Simulation summary

Crystal  Space group  System  Method  Remark  Result  experimental value
V2WTi2  R-3m  -  DFT-r2SCAN  -  electronic density of states near the Fermi level (within about 0.2 eV) 1.398 states/eV per atom; unscreened plasma energy averaged over polarisation directions 4.761 eV; intraband plasma energy for polarisation parallel to the basal plane 5.165 eV; c-axis Drude plasma frequency 3.829 eV; direction-averaged resistivity scaling figure of merit (ρ0λ) 8.358 10⁻¹⁶ Ω m²; (ρλ)_ab 6.991 10⁻¹⁶ Ω m²  -
Zr2As  I4/mmm  at 16 GPa  DFT-r2SCAN  without LO-TO splitting  highest phonon wavenumber at q = 0 (without LO–TO splitting) 298 cm⁻¹  -
GeF4  I-43m  at 6 GPa  HSE06+D3  -  theoretical direct gap Eg,dir 8.052 eV  -
GaAlPAs  R3m  on the lattice of InAlPAs  DFT-HSE06  -  theoretical E_gap 1.40 eV  -
ZrSn2C3  Imm2  -  DFT-r2SCAN  -  volume per atom 16.3 A^3/atom  -
ZnZr2Sn  I4/mmm  -  DFT-HSE06  -  bulk modulus B0 107 GPa  -
WSnS2Se2  R3m  -  DFT-HSE06  doubtful: it includes the strain energy of another functional's geometry  ΔHf -0.29 eV/atom  -
Ga3NAs2  Imm2  -  HISS  doubtful  theoretical E_gap 0.51 eV  -
Cu3Au-type MnPt3  -  biaxial ε∥ = +1%, (111) plane  MACE-MPA-0 (machine-learned potential)  -  frequency of the lowest Γ-point optical mode (negative values denote imaginary frequencies) 108.3 cm⁻¹  -
RbNaO  F-43m  -  DFT (LDA)  -  frequency of the lowest Γ-point optical mode (negative values denote imaginary frequencies) 137.7 cm⁻¹  -
ZrPt2Se6  P-3m1  at 8 GPa  DFT (LDA)  -  theoretical E_gap 0.00 eV  -
NbRuSi  P-6m2  -  DFT-HSE06  -  volume per atom 14.6 A^3/atom  -
VMoNi10  P-1  -  MACE-MPA-0 (machine-learned potential)  -  Voigt–Reuss–Hill shear modulus 90.85 GPa; Young's modulus (Voigt–Reuss–Hill average) 238.3 GPa; largest normal-mode wavenumber at the simulation cell's Brillouin-zone center 243.5 cm⁻¹; enthalpy of mixing ΔH_mix from the C2/m end members VNi5 and MoNi5 2.525 meV per atom; polycrystalline Poisson's ratio ν (Hill average) 0.312; polycrystalline longitudinal sound velocity 6.106 km/s  -
wakefieldite (YVO4)  -  -  DFT-r2SCAN  -  frequency of the lowest Γ-point optical mode (negative values denote imaginary frequencies) 92.42 cm⁻¹; mean high-frequency relative permittivity 3.963; long-wavelength index of refraction (isotropic average) 1.991; optical birefringence (extraordinary minus ordinary) 0.189  refractive index = 1.98 (zircon type, at 589 nm, synthetic), size of the birefringence = 0.2268 (single crystal, at 589 nm, positive uniaxial)
GaNbO4  I-4m2  -  DFT-PBEsol  -  bulk modulus B0 181 GPa  -
ZrPdGeSi  Pmn21  constrained to the ZrNiGeSi lattice  AM05  -  electronic density of states near the Fermi level (within about 0.2 eV) 0.256 states/eV per atom  -
LN-type ZnSnO3  -  +4.5% [1-100] uniaxial strain  DFT-r2SCAN  -  strain energy per atom 15.89 meV per atom; stress along the uniaxial loading direction (positive for tension) 9.911 GPa  -
InAl3P3Sb  R3m  -  DFT-r2SCAN  without LO-TO splitting  highest phonon wavenumber at q = 0 (without LO–TO splitting) 444 cm⁻¹  -
Rb2NaIrCl6  I4/m  -  PET-MAD-S 1.6 (machine-learned potential)  -  elastic stiffness coefficient c44 12.85 GPa; polycrystalline Poisson's ratio ν (Hill average) 0.253; polycrystalline longitudinal sound velocity 3.570 km/s; isotropic aggregate VS 2.052 km/s; Debye temperature from elastic wave velocities 229.0 K  -
F  C2/m  -  PBEsol+D3(BJ)  -  volume per atom 14.2 A^3/atom  -
Ti2Pd3  C2/m  -  DFT-PBEsol  without LO-TO splitting  highest phonon wavenumber at q = 0 (without LO–TO splitting) 255 cm⁻¹  -
WRu2Si  P4/mmm  -  rSCAN  doubtful: it includes the strain energy of another functional's geometry  ΔHf -0.35 eV/atom  -
K2Cd2F4BrCl  I4mm  -  SevenNet-0 (machine-learned potential)  -  elastic stiffness coefficient c44 2.86 GPa; polycrystalline Poisson's ratio ν (Hill average) 0.376; polycrystalline longitudinal sound velocity 3.088 km/s; isotropic aggregate VS 1.375 km/s; Debye temperature from elastic wave velocities 160.8 K  -
In2S2Se  I41md  -  DFT-PBEsol  -  electron effective mass m* 0.25 m₀  -
SrMg5N2Sb2  I4/mmm  -  DFT-PBEsol  -  directionally averaged lattice thermal conductivity κL at 300 K 4.257 W m-1 K-1; 300 K lattice thermal conductivity (LTC) transverse to the c axis 4.581 W m-1 K-1; c-axis κ_lat at 300 K 3.608 W m-1 K-1; average lattice thermal conductivity of the isotopically pure crystal at 300 K 4.306 W m-1 K-1  -
InSnSb2  R-3m  -  DFT-HSE06  -  theoretical E_gap 0.00 eV  -
K2CdGeS4  C2  -  SG4  doubtful: it includes the strain energy of another functional's geometry  ΔHf -0.80 eV/atom  -
TaCo2B2  I4/mmm  biaxial ε∥ = -1.5%, (110) plane  revTPSS  -  electronic density of states near the Fermi level (within about 0.2 eV) 0.510 states/eV per atom  -
CuAuSn  I4mm  -  AM05  -  volume per atom 17.3 A^3/atom  -
inverse spinel Fe3O4  -  +1.5% [001] uniaxial strain  DFT-PBEsol  -  theoretical E_gap 0.00 eV  -
ordered Mg0.25Cd0.75Te0.25S0.75  Cm  -  DFT-PBEsol  doubtful  mean high-frequency relative permittivity 6.301; long-wavelength index of refraction (isotropic average) 2.510  -
RbCdIrBr6  P312  -  DFT-PBEsol  -  Voigt–Reuss–Hill shear modulus 6.14 GPa; Young's modulus (Voigt–Reuss–Hill average) 16.24 GPa; elastic stiffness coefficient c11 32.89 GPa; elastic stiffness coefficient c12 16.82 GPa; elastic stiffness coefficient c13 9.70 GPa; elastic stiffness coefficient c33 14.79 GPa  -